First-principles data

With HISS, we obtain for V5SeS3 (Cm) (remark: doubtful: it includes the strain energy of another functional's geometry) an energy of mixing from V5Se4 and V5S4 in the I4/m structure of 3.409 meV/atom.